1. intermetallic TaAl₂ [Cmmm, #65]: AM05 theoretical band gap 0.00 eV